## substitutional tungsten (W_Zn) near the interface in an amorphous Al2O3-on-InGaZn4O7 stack, both layers amorphous, 2.7 angstroms inside the InGaZn4O7 (amorphous) from interface 1
HISS results
remark: one site in one model; shallow levels aren't counted
stable charge q between the valence and conduction band edges of a-InGaZn4O7: 4 e